Computed values

When interstitial Ti in monoclinic hafnium oxide (P2₁/c) (total magnetization (μB): 1 for q = -1, 0 for q = -2) is calculated with DD-r2SCAN + one-dimensional multiphonon theory with HSE06 coupling (remark: such values missed their lab check badly, and real capture can be far faster), the electron trapping cross-section at 300 K, direct multiphonon mechanism, trap charge -1 before capture is 1e-16 cm².
When Cr on Al's site in wurtzite AlN (P63mc) (charge +1, 2 unpaired electrons) is calculated with HSE06 (partly with r2SCAN force constants) + T-matrix (remark: not checked against measurements; the defect's scattering is probably a little low; a weak resonance can come from the cell's size; leaves out scattering by the defect's spin or reorientation), the resonance frequency for phonon scattering is 5.8 THz.
We ran scalar-relativistic r2SCAN on an isolated neutral Zr–Ba atom pair (lowest state found, classical two-body scattering using the repulsive portion of V(R), COM collision energy) (remark: not checked against measurements) and found that its cross section for momentum transfer at an energy of 100 eV is 5.75 Å², its cross section for momentum transfer at an energy of 300 eV is 3.60 Å², its cross section for momentum transfer at an energy of 1000 eV is 1.94 Å² and its cross section for momentum transfer at an energy of 3000 eV is 1.04 Å².
We ran LAK on r2SCAN geometries on a Zn atom (neighbours O at 1.98, 1.98, 2.01 and 2.09 Å; nearest metal Zn at 2.80 Å; 4.44 Å from the defect) at interstitial H (charge 0; as H on metal; nearest metals Zn at 1.7 Å, In at 2.2 Å, Zn at 2.5 Å, Ga at 2.8 Å and In at 3.1 Å) in reduced-density amorphous InGaZnO₄ (ρ = 5.24 g cm⁻³) (remark: a learned potential made the glass; the structure isn't a minimum in HSE06; the isotropic part lacks core polarization; this form is never the stable one in HSE06) and found that its isotropic HFCC of ⁶⁷Zn is -3.9 MHz, its smallest-magnitude principal component of the zinc-67 hyperfine interaction is -0.6 MHz, its principal ⁶⁷Zn hyperfine coupling constant of intermediate magnitude is -5.1 MHz and its largest-magnitude ⁶⁷Zn A-tensor principal component is -5.9 MHz.
We ran DFT (r2SCAN) on polar orthorhombic (Pca21) ZrO2 with Gd on 6.25% of the cation sites, Sc on 6.25% of the cation sites and compensating vacancies on 3.12% of the O sites (stress-free, one quasi-random Zr28Gd2Sc2O62 cell) (remark: not checked against measurements; a more distorted form of the stress-free polar phase is lower) and found that its a is 5.285 Å, its lattice constant b is 5.090 Å and its lattice parameter c is 5.139 Å.
We ran hybrid DFT (HSE06) on a vacant Ga site adjacent to a Si-for-Ga substitution in GaN (gallium nitride) (charge +1, spin 3/2, about C1 symmetry, nucleus: Ga with 4 N at 1.92 to 1.98 Å, 4.75 Å from the atom with the most spin) (remark: a state with opposed spins is lower; the ground state is unsure) and found that its e²qQ/h for ⁶⁹Ga is -15.2 MHz, its η is 0.39, its ∫(ρ↑ − ρ↓) dV over the atom's Voronoi cell is -0.006 electrons, its integrated s spin density inside the atomic PAW sphere is -0.006 electrons, its p-projected spin magnetization within the atom's PAW sphere is -0.012 electrons and its d contribution to the site's PAW-sphere spin magnetisation is 0.008 electrons.
We ran rev-vdW-DF2//r2SCAN+rVV10 on the reaction O-H* + Hf(NMe2)4 → O-Hf(NMe2)3* + HNMe2 (Hf(NMe2)4 = tetrakis(dimethylamido)hafnium) at a full inhibitor layer of ethanol (bound by EtOH + OH* → C2H5O* + H2O; 3.4 per nm²), less one molecule per cell, on native oxide of molybdenum, modeled as amorphous MoO₃ with 4.1 OH per nm² (A = 1.46 nm² per cell) (remark: not checked against measurements; may be too low, as electrons probably enter the slab's coarsely sampled conduction band; one patch of a glass that a learned potential made) and found that its final-state energy with products adsorbed, relative to reactants at infinite separation is -2.65 eV and its overall energy change of reaction from isolated reactants to isolated products is -1.63 eV.
We ran scalar-relativistic CCSD(T) on an isolated neutral K–Ag atom pair (energies in the center-of-mass system, collision at zero impact parameter, lowest state found) (remark: not checked against measurements) and found that its r_min(E = 1 eV) is 2.044 Å, its r_min(E = 3 eV) is 1.878 Å, its r_min(E = 10 eV) is 1.615 Å, its r_min(E = 30 eV) is 1.349 Å, its r_min(E = 100 eV) is 1.053 Å and its r_min(E = 300 eV) is 0.814 Å.
When a C atom (in C2H5S; bonded to 2 H, C and S) of the adsorbed product of the step OH* + EtSH → SEt* + H2O on In₂O₃(111) (bixbyite, hydroxylated, bridging OH: 3.4 nm⁻²) (coverage 0.56 × 10¹⁴ cm⁻²) is calculated with PBEsol ΔSCF on r2SCAN+rVV10 geometries (remark: not checked against measurements; the product may have lower forms), the core-level C 1s binding-energy shift (relative to C bonded to 2 H, C and S in gaseous EtSH) is -1.95 eV.
When a 3-layer stack of MoSe2 in AbA BcB CaC stacking (sites lettered from the bottom, anions in capitals, in an applied vertical field D/ε0, positive upward, atoms held fixed, steps are vacuum above minus below, without the applied field's own drop) is calculated with rev-vdW-DF2 (remark: not checked against measurements), the electrostatic potential difference at -2 V/nm (above minus below, excluding the applied field's own drop) is -3529.3 mV, the electrostatic potential difference at -1 V/nm (above minus below, excluding the applied field's own drop) is -1818.7 mV, the electrostatic potential difference at -0.4 V/nm (above minus below, excluding the applied field's own drop) is -792.8 mV, the electrostatic potential difference at 0 V/nm (above minus below, excluding the applied field's own drop) is -108.9 mV, the electrostatic potential difference at 0.4 V/nm (above minus below, excluding the applied field's own drop) is 575.1 mV and the electrostatic potential difference at 1 V/nm (above minus below, excluding the applied field's own drop) is 1600.8 mV.
When MoBr₂* decomposition to MoBr* + Br* over Mo/N-terminated β-Mo₂N(001) is calculated with harmonic transition-state theory on rev-vdW-DF2 (remark: this method missed its lab check on barriers), the log10 of the forward rate coefficient in s⁻¹ at 200 °C is 8.7, the log10 of the forward rate coefficient in s⁻¹ at 300 °C is 9.4, the log10 of the forward rate coefficient in s⁻¹ at 400 °C is 9.9 and the log10 of the reverse rate coefficient in s⁻¹ per surface site at 300 °C, for unit coverages of the reacting species is 9.4.
When BaTiO₃ (perovskite) ((111) film at 0% biaxial strain, space group Cm, pseudocubic axes a ≤ b ≤ c, single domain at 0 K and fixed strain) is calculated with r2SCAN+rVV10 with PBEsol's Born charges and ε∞ (remark: this method missed its lab check; functionals give different space groups; the cell is polar, so this may be a frozen ferroelectric's response; r2SCAN+rVV10 missed a lab check of how strain shifts anatase's soft mode), the P_ind normal to the film (E = 1 MV/cm, softer sense) is 5.85 μC/cm² and the volumetric energy storage density (ESD) at 1 MV/cm across the film thickness in the softer bias polarity is 3.09 J/cm³.
We ran rev-vdW-DF2 on Mo((CH3)3CN)Cl adsorbed on Mo(110) and found that its intra-adsorbate C–N bond length is 1.52 Å and its intra-adsorbate Mo–Cl bond length is 2.41 Å.
We ran r2SCAN+rVV10 on MoCl5 adsorbed on a full inhibitor layer of 1,3-diisopropylimidazol-2-ylidene (bound by IiPr → C9H15N2* + ½ H2; 1.3 per nm²) on pristine W(110) (A = 1.48 nm² per cell) (remark: not checked against measurements; the inhibitors move aside, over an unknown barrier) and found that its adsorption energy for molecular (undissociated) adsorption, negative if favourable is -6.12 eV.
We ran DFT (LDA) on P42/nmc-phase HfO₂ whose cation sites are 3.12% Mg and whose O sites are 1.56% vacant, the vacancies compensating the dopant (zero stress, one Hf₃₁MgO₆₃ special quasirandom structure (SQS)) (remark: not checked against measurements; the cell is held, and may deform if free) and found that its direction-averaged optical permittivity is 5.15.
We ran RPBE on rescaled r2SCAN geometries on a free-standing (0001) slab, 0.64 nm thick, of Ru (ruthenium) (P6₃/mmc) (3-atomic-layer slab, ordered Cl adsorption on the top side at a coverage of 7.9 × 10¹⁴ atoms/cm², conduction along [112̄0] at 300 K) (remark: not checked against measurements; the adsorbed atoms are so close that they probably repel and overlap) and found that its ballistic Landauer conductance per unit width at μ − E_F = -0.2 eV is 11.1 G₀/nm, its ballistic Landauer conductance per unit width at μ − E_F = -0.1 eV is 11.5 G₀/nm, its ballistic Landauer conductance per unit width at μ − E_F = +0.1 eV is 12.0 G₀/nm and its ballistic Landauer conductance per unit width at μ − E_F = +0.2 eV is 12.2 G₀/nm.
When a Cl atom (bonded to Si, and to Rh of the surface; one of 3 alike) of intact adsorbed SiCl4 on bare Rh(111) surface (coverage 1.01 × 10¹⁴ cm⁻²) is calculated with RPBE ΔSCF on r2SCAN+rVV10 geometries (remark: not checked against measurements; at best metastable, as a reacted form is lower), the ΔBE(Cl 2p3/2) vs. Cl bonded to Si in SiCl₄(g) (adsorbate-free surface work function Φ added) is -1.27 eV.
When an O atom (bonded to 1 In and 2 Ga; 3.54 Å from the defect) at an O vacancy (charge 0; the missing O was bonded to 2 In and 1 Ga; nearest metals In at 1.8 Å, In at 2.3 Å, Ga at 3.0 Å, Ga at 3.1 Å and Ga at 3.3 Å) in amorphous oxide of In and Ga in the atomic ratio 1:1 is calculated with DFT (r2SCAN) (remark: such values missed their lab check; a learned potential made the glass), the oxygen-17 quadrupolar coupling C_Q is 5.95 MHz and the quadrupole asymmetry parameter η is 0.44.
When an O atom (neighbours Ga at 1.87 Å (which has 5 O), Zn at 2.00 Å (4 O), Zn at 2.04 Å (5 O), In at 2.32 Å (6 O)) in non-crystalline In–Ga–Zn oxide with [In]:[Ga]:[Zn] = 1:1:4 (quenched, defect-free, sample ID 1, 1 eV broadening applied, energy calibrant: measured ZnO peak) is calculated with LAK with a full core hole on r2SCAN geometries (remark: not checked against measurements; a learned potential made the glass), the O K-edge absorption cross section at the 1st of 4 peaks is 0.74 Mb, the X-ray absorption cross-section σ at the 2nd of 4 O K-edge peaks is 0.95 Mb, the O K-edge XAS peak height (absolute cross section, 3rd of 4 peaks) is 0.75 Mb and the σ_abs at the 4th of 4 O K-edge maxima is 0.47 Mb.
We ran r2SCAN-D4//ωB97X-D3(BJ) on the gas-phase dissociative electron attachment e⁻ + Zr(MeCp)2Me → Zr(MeCp)Me + MeCp⁻ (remark: not checked against measurements) and found that its 0 K thermochemical threshold energy is 2.90 eV.
We ran LAK on r2SCAN geometries on an O atom (bonded to 3 In and 1 Ga; to 2 In and 1 Ga without the defect; 3.65 Å from the defect) at an O vacancy holding two H (charge 0; as two H on metals; the missing O was bonded to 4 In; nearest metals In at 2.1 Å, In at 2.2 Å, In at 2.6 Å, In at 2.6 Å and In at 3.5 Å) in amorphous oxide of In and Ga in the atomic ratio 2:1 (remark: such values missed their lab check; a learned potential made the glass) and found that its oxygen-17 quadrupolar coupling C_Q is -2.82 MHz.
We ran harmonic transition-state theory on r2SCAN+rVV10//rev-vdW-DF2 on breakup of surface-bound Si₂ into 2 adsorbed Si on Al₃Ta(110) terminated by Al (remark: the same calculation in rev-vdW-DF2 missed its lab check on barriers) and found that its log10 of the forward rate coefficient in s⁻¹ at 200 °C is 4.9, its log10 of the forward rate coefficient in s⁻¹ at 300 °C is 6.3, its log10 of the forward rate coefficient in s⁻¹ at 400 °C is 7.3 and its log10 of the reverse rate coefficient in s⁻¹ per surface site at 300 °C, for unit coverages of the reacting species is 11.5.
When the dissociation of adsorbed CH₂CH into adsorbed CH₂ and CH on Si-terminated hexagonal MoSi₂(101̄1) is calculated with r2SCAN+rVV10//rev-vdW-DF2 (remark: the same calculation in rev-vdW-DF2 missed its lab check), the intrinsic activation energy of the surface step, from the adsorbed reactant is 1.06 eV.
When the reaction Hf(NMe2)4 → Hf(NMe2)3* + NMe2* (Hf(NMe2)4 = tetrakis(dimethylamido)hafnium) at a full inhibitor layer of iodoethane (bound by EtI → C2H5* + I*; 2.7 per nm²) on pristine Cu(111) (supercell area 1.48 nm², p_gas = 10 Pa) is calculated with transition-state theory on rev-vdW-DF2//r2SCAN+rVV10 (remark: not checked against measurements; an unconfirmed saddle; the inhibitors move aside, over an unknown barrier; with estimated vibrations), the log10 k_fwd (k_fwd in s⁻¹, adsorbed reactant) at 250 °C is -7.0.
We ran LAK on TaRhTe4 (Pmn21) (r2SCAN structure, axes a < b < c) (remark: without dispersion, so weakly bound layers or chains may lie too far apart; its Fermi surface is small, so slight doping could change this greatly) and found that its Sharvin conductance per unit area through the (111) plane is 0.0519 ×10¹⁵ S/m².
We ran PBEsol ΔSCF on HSE06 geometries on a Si atom (bonded to 3 O at 1.61 to 1.64 Å and 1 C at 1.90 Å; 2.4 Å from the defect's centre; 1.2 Å into the amorphous SiO2 from the interface at the C face (000-1) of 4H-SiC) at interstitial C (charge -1; spin moment 1 μB; 1.8 Å into the amorphous SiO2 from the interface at the C face (000-1) of 4H-SiC) in a stack of SiO₂/4H-SiC (polar faces) (remark: atoms' shifts narrowly missed their lab check; one small model of the interface; the mean of any spin-split line; the frozen core made Si's shifts 12% too large in test molecules) and found that its ΔE_B(Si 2p) relative to the same atom in the defect-free system is -1.08 eV.
We ran DFT (r2SCAN) on wurtzite GaN with Sc on 50% of the cation sites ((0001) film at 0% biaxial strain, one quasi-random Ga24Sc24N48 cell, uniform polarization reversal through the layered hexagonal structure) (remark: the same calculation in r2SCAN+rVV10 missed its lab check; real films switch at far lower fields) and found that its E_c (intrinsic, max. path slope, forward) is 16.5 MV/cm and its E_c (intrinsic, max. path slope, backward) is 16.3 MV/cm.
We ran r2SCAN+rVV10 on rescaled rev-vdW-DF2 geometries on S in place of one Si atom in the top plane of the Si-terminated NiSi2(111) surface (remark: the same calculation in rev-vdW-DF2 missed its lab check on pure metals) and found that its ΔE for host + H₂S(g) → host with S replacing one Si + H₂(g) + Si(s) is -0.05 eV and its E_seg (vs. equivalent site 4.6 Å deep, negative when this site is preferred) is -1.62 eV.
We ran harmonic transition-state theory on rev-vdW-DF2 on the reaction Ti(CH3CH(CH3)O)4* → Ti(CH3CH(CH3)O)3(CH3C(CH3)O)* + H* on Al-terminated γ-TiAl(110) (remark: this method missed its lab check on barriers) and found that its log10 of the forward rate coefficient in s⁻¹ at 200 °C is -1.4, its log10 of the forward rate coefficient in s⁻¹ at 300 °C is 1.3, its log10 of the forward rate coefficient in s⁻¹ at 400 °C is 3.2, its log10 of the reverse rate coefficient in s⁻¹ per surface site at 300 °C, for unit coverages of the reacting species is 2.3 and its log10 of the reactive uptake coefficient per gas-surface collision at T = 300 °C is 0.0.
We ran DFT (r2SCAN) on substitutional S on the Ir site at the (111) intrinsic stacking fault in Ir (iridium) (Fm3̄m) (remark: this method missed its lab check; a lower structure may be missing) and found that its Δγ per 1% of sites (dilute random solution estimate) is -27.9 mJ/m².
When an isolated neutral B–Co atom pair (lowest state found, E(AB) − E(A) − E(B)) is calculated with scalar-relativistic Hartree-Fock (remark: not checked against measurements), the V(r = 0.1 Å) is 9647.3 eV, the V(r = 0.125 Å) is 6732.3 eV, the V(r = 0.15 Å) is 4913.0 eV, the V(r = 0.2 Å) is 2818.3 eV, the V(r = 0.25 Å) is 1730.6 eV and the V(r = 0.3 Å) is 1126.5 eV.
We ran scalar-relativistic r2SCAN on an isolated neutral Be–Ge atom pair (lowest state found, E(AB) − E(A) − E(B)) (remark: not checked against measurements) and found that its V(r = 0.1 Å) is 8994.6 eV, its V(r = 0.125 Å) is 6249.4 eV, its V(r = 0.15 Å) is 4529.1 eV, its V(r = 0.2 Å) is 2573.6 eV, its V(r = 0.25 Å) is 1587.7 eV and its V(r = 0.3 Å) is 1050.7 eV.